Relaxed structures from a DFT study of an O vacancy near the interface of Al2O3 on As-terminated In0.5Ga0.5As(001)

They can include metastable forms and reference structures, such as a clean host or a free molecule. Learned potentials proposed many of the starting structures, and made any amorphous part.

A reaction's end (Al58As56Ga24H6In24O80), relaxed in HSE06:
248
Lattice="11.849 0 0 0 11.7451 0 -0.5169 -0.4714 31.2563" pbc="T T T"
As 0.913 0.71 0.245
As 7.956 2.088 0.25
As 4.259 4.746 0.273
As 8.102 7.706 0.263
As 10.655 4.818 0.37
As 0.662 6.496 0.415
H 5.381 5.739 0.533
As 3.474 9.312 0.623
As 9.581 9.66 0.648
In 11.807 2.763 1.564
In 5.805 8.692 1.561
Ga 2.656 11.438 1.605
Ga 8.531 -0.012 1.745
In 5.715 2.949 1.728
Ga 9.014 5.918 1.849
Ga 2.633 5.729 1.862
In 11.696 8.57 1.852
As 4.115 1.283 3.021
As 10.096 1.379 3.107
As 7.409 4.396 3.133
As 4.187 7.193 3.189
As 7.249 10.168 3.21
As 1.427 4.13 3.279
As 1.387 10.102 3.29
As 10.149 7.269 3.505
Ga 8.708 2.82 4.591
Ga 2.85 2.723 4.665
In 5.726 5.715 4.686
Ga 2.814 8.636 4.681
In 11.6 11.607 4.656
In 5.665 11.655 4.651
In 11.73 5.64 4.772
Ga 8.663 8.744 4.757
As 1.422 1.29 6.122
As 7.329 1.354 6.09
As 4.18 4.2 6.161
As 10.045 4.225 6.169
As 1.457 7.179 6.174
As 7.293 7.224 6.162
As 4.136 10.149 6.155
As 10.053 10.176 6.2
Ga 8.681 -0.093 7.605
In 5.772 2.772 7.646
In 11.689 2.772 7.603
Ga 2.804 5.697 7.604
Ga 8.685 5.751 7.602
In 5.729 8.697 7.647
In 11.675 8.656 7.617
Ga 2.768 11.59 7.627
As 4.155 1.307 9.107
As 10.074 1.329 9.076
As 1.415 4.264 9.077
As 7.332 4.292 9.101
As 4.144 7.175 9.075
As 10.055 7.204 9.091
As 1.411 10.127 9.106
As 7.339 10.179 9.094
Ga 2.789 2.806 10.539
Ga 8.73 2.821 10.521
In 11.635 5.706 10.547
Ga 2.777 8.621 10.544
In 5.762 -0.132 10.606
In 11.662 -0.134 10.555
In 5.711 5.737 10.581
Ga 8.702 8.708 10.561
As 1.389 1.383 12
As 7.37 1.409 12.025
As 1.369 7.172 12.012
As 7.307 7.23 12.017
As 4.19 10.054 11.999
As 4.136 4.246 12.069
As 10.085 4.212 12.052
As 10.089 10.165 12.055
Ga 2.803 -0.15 13.31
Ga 8.664 5.715 13.407
Ga 8.767 -0.015 13.483
Ga 2.683 5.681 13.492
In -0.175 8.659 13.516
In -0.162 2.795 13.602
In 5.803 2.844 13.561
In 5.757 8.647 13.601
As 4.147 1.257 14.803
As 1.439 10.254 14.83
As 9.982 7.144 14.878
As 7.414 10.279 14.898
As 4.019 7.129 14.951
As 1.386 4.257 15.145
As 7.321 4.425 15.066
As 10.137 1.347 15.15
Ga 8.799 8.793 16.308
Ga 2.86 8.871 16.295
In 5.638 -0.188 16.374
Ga 2.777 2.539 16.412
Ga 8.707 2.935 16.469
In 11.534 5.797 16.488
In -0.078 -0.222 16.611
In 5.526 5.728 16.583
As 0.75 7.991 17.501
As 6.591 7.987 17.507
H 8.434 0.34 17.757
As 2.131 0.59 17.789
As 7.326 1.377 17.776
As 4.559 3.521 17.77
As 10.653 9.48 17.918
As 4.701 9.616 17.879
As 10.007 4.519 18.258
H 1.069 7.691 18.952
Al 3 3.978 19.447
O 9.617 -0.242 19.76
O 1.406 4.696 19.785
O 6.903 5.905 19.808
Al -0.166 3.77 19.898
Al 6.944 7.857 19.894
O -0.004 1.983 19.983
Al 8.653 5.721 19.975
Al 1.569 1.074 20.078
Al 7.461 1.76 20.204
O 6.961 9.625 20.194
O 4.524 0.376 20.314
O 8.785 7.49 20.431
Al 10.409 1.055 20.508
O 9.14 2.338 20.525
Al 8.342 10.682 20.536
O 3.831 5.19 20.559
Al 5.631 10.837 20.585
Al 4.497 1.988 20.744
O 2.739 2.522 20.672
O 6.09 2.821 20.699
Al 5.498 5.751 20.85
O 7.126 0.176 20.943
Al 2.152 5.859 21.065
O 5.483 7.518 21.062
O 1.14 -0.101 21.28
O 2.659 7.567 21.362
O 11.155 3.883 21.633
O 8.748 4.972 21.607
O 0.418 6.411 21.683
Al 9.84 8.249 21.698
O -0.309 8.909 21.87
O 9.133 9.876 21.905
Al 9.32 3.331 22.007
Al 4.191 8.337 21.957
O 4.749 10.055 21.998
O 10.528 0.724 22.279
Al 1.135 7.913 22.334
O 6.247 5.148 22.389
Al 0.604 10.457 22.376
O 4.415 2.665 22.497
Al 6.169 3.348 22.453
O 2.023 4.779 22.508
O 7.767 2.551 22.619
Al 2.715 3.199 22.722
Al 0.23 4.978 22.687
Al 7.93 5.914 22.918
O 9.3 7.165 23.032
O 1.888 9.45 23.04
Al 11.402 1.861 23.33
O 1.227 2.459 23.314
Al 9.724 10.827 23.267
Al 4.814 11.002 23.565
O 5.904 0.758 23.744
O 10.022 2.929 23.656
O 4.125 7.774 23.675
H 1.531 7.287 23.849
O 11.406 10.769 23.858
O 8.462 0.017 24.024
Al 7.485 1.488 24.006
O 3.548 0.538 24.086
O 7.088 7.064 24.222
O 6.098 3.182 24.296
Al 4.645 1.96 24.416
O 8.296 4.852 24.369
O -0.37 4.964 24.369
O 6.119 10.008 24.379
Al 2.636 8.636 24.479
O 3.196 3.346 24.609
O 9.037 9.435 24.551
Al 8.803 7.704 24.676
Al 5.402 7.231 24.763
O 3.762 10.011 24.847
Al 9.897 4.21 24.87
O -0.044 1.482 25.04
Al 7.695 10.451 24.977
Al 6.652 4.659 25.088
Al 1.516 2.48 25.208
O 5.094 5.529 25.23
Al -0.118 -0.213 25.418
H -0.132 7.05 25.481
Al 3.024 -0.232 25.648
O 7.906 1.675 25.8
Al 3.602 4.669 25.79
Al 0.658 5.597 25.814
O 2.413 5.931 25.891
O 1.372 10.827 25.95
Al 5.303 9.879 26.011
O 9.409 6.967 26.093
O 2.054 8.433 26.139
O 2.462 1.383 26.227
O 4.963 1.935 26.227
O 0.965 3.789 26.339
O 5.269 8.111 26.302
O 9.855 3.444 26.449
O 10.334 0.038 26.497
Al 9.522 1.659 26.625
O 7.066 10.291 26.606
O 6.788 4.101 26.721
Al 6.559 2.338 26.752
O 4.37 11.136 26.884
Al 10.737 7.438 27.133
O 11.175 9.188 27.242
Al 1.129 9.609 27.3
O 3.575 3.856 27.387
Al 2.263 7.133 27.375
Al 3.532 2.05 27.495
O 0.508 6.471 27.541
Al 5.231 7.614 28.049
Al 10.606 10.758 27.984
Al 1.104 3.542 28.153
O 3.808 6.523 28.207
Al 9.678 3.71 28.34
Al 6.749 4.817 28.332
Al 7.617 10.068 28.292
O 9.396 1.931 28.386
O 6.926 2.071 28.42
O 6.573 6.54 28.373
O 0.452 11.076 28.383
O 8.197 8.512 28.501
O 1.946 8.567 28.528
O 1.861 2.006 28.584
Al 4.754 11.296 28.643
O 11.338 4.106 28.667
O 9.031 11.122 28.693
O 8.437 4.884 28.76
O 10.264 6.766 28.759
O 4.769 9.169 28.765
O 4.476 1.387 28.87
Al 3.623 4.845 28.981
O 1.82 4.903 29.014
Al 8.43 6.87 29.027
O 6.525 11.26 29.018
Al 8.017 0.841 29.217
O 5.414 4.096 29.209
Al -0.017 5.787 29.204
O 3.031 11.071 29.242
Al 1.55 0.392 29.382
Al 3.15 9.312 29.592
Al 5.692 2.369 29.71
H 9.464 9.409 30.472
